Computed values

With r²SCAN, we obtain for GaNiY [Pnma, no. 62] a formation energy of -0.66 eV per atom.